Simulation summary

Calculations on Nd₂InGa₂ (space group No. 127) with r²SCAN+rVV10 yield a V/N of 24.6 Å³ per atom.